Computed values

1. (001)-oriented polar orthorhombic Hf0.5Zr0.5O2 (space group Pca2_1) between short-circuited (110)-oriented molybdenum electrodes, 8 cation planes thick, ordered alloy, bcc Mo strained to fit the film, abrupt single-domain model, polarization counted from cubic fluorite, with 1/2 O removed and 1/2 F added for each outermost cation at its top interface, polarized away from the top interface: TASK on r2SCAN+rVV10 geometries (remark: not checked against measurements) out-of-plane electric field Ez inside the film (negative if antiparallel to P) 0.2 MV/cm